Calculated properties

GaAl5P3Sb3 in Pmm2 by PET-OMAD-S (machine-learned potential) -> V/N 24.2 A^3/atom